DFT results

compound & space group & system & functional & remark & result \\
\hline
Rb$_2$PbCd$_2$Se$_4$ & C2/m, No. 12 & - & DFT-r2SCAN & - & unit-cell edge length a 16.63 angstrom; lattice parameter b 4.403 angstrom; length of lattice vector c 8.243 angstrom; density ρ 5.361 g/cm3; average distance from each atom to its closest neighbor 2.882 angstrom; lattice angle β of the conventional cell 109.4 deg \\
SnTaF$_6$ & Fm$\bar{3}$m, No. 225 & on the lattice of FeTaF6 & mBEEF & - & D(E) averaged from about 0.2 eV below to about 0.2 eV above E$_F$ 1.578 states/eV per atom \\
NiPSe3 & C2/m & +3.6% biaxial strain in the (001) plane, other dimensions held & DFT-r2SCAN & not the ground state & net magnetization 0.40 Bohr magnetons per atom \\
Co$_2$Al$_2$Ge & P$\bar{3}$m1, No. 164 & - & DFT-r2SCAN & - & atomic volume 13.2 A^3/atom \\
B19 TiPd & Pmma, No. 51 & - & DFT-r2SCAN & - & longest Pd bond length in the first coordination shell 2.924 angstrom \\
MgCdSe$_2$ & P$\bar{4}$m2, No. 115 & -3.6% biaxial strain in the (001) plane & WC & - & atomic volume 26.4 A^3/atom \\
Mo$_2$W$_3$N$_5$ & P$\bar{6}$m2, No. 187 & - & DFT-r2SCAN & - & D(E) averaged from about 0.2 eV below to about 0.2 eV above E$_F$ 0.565 states/eV per atom \\
InAl$_3$Sb$_4$ & Pmm2, No. 25 & - & DFT-r2SCAN & - & density ρ 4.607 g/cm3; average distance from each atom to its closest neighbor 2.691 angstrom; unit-cell edge length a 4.432 angstrom; lattice parameter b 8.870 angstrom; length of lattice vector c 6.261 angstrom; average Sb-site bond length (4 nearest neighbors) 2.715 angstrom \\
Ba$_2$MnTeO$_6$ & Fm$\bar{3}$m, No. 225 & +0.75% biaxial strain in the (001) plane & DFT-HSE06 & not the ground state & density ρ 6.564 g/cm3; average distance from each atom to its closest neighbor 2.149 angstrom; d$_{min}$(Mn–first shell) 2.153 angstrom; longest Mn bond length in the first coordination shell 2.208 angstrom; strain perpendicular to the (001) plane -0.695 % \\
InSb$_3$N$_2$As$_2$ & P3m1, No. 156 & - & DFT-r2SCAN & - & density ρ 5.073 g/cm3; average distance from each atom to its closest neighbor 2.388 angstrom; unit-cell edge length a 3.629 angstrom; average distance from the Sb site to its first coordination shell 2.381 angstrom \\
LaScPt2 & Amm2 & on the lattice of LaYPt2 & DFT-PBEsol & - & D(E) averaged from about 0.2 eV below to about 0.2 eV above E$_F$ 0.739 states/eV per atom; ⟨v$_F$⟩ 3.819 10⁵ m/s \\
CaMgTl$_2$Cl$_6$ & R$\bar{3}$, No. 148 & - & DFT-PBEsol & - & static dielectric constant κ 16.6 \\